Simulation summary

Mn8PdSi2Sb4 (space group I-42m) by PBE => cell parameter a 9.827 Å, lattice parameter c 4.779 Å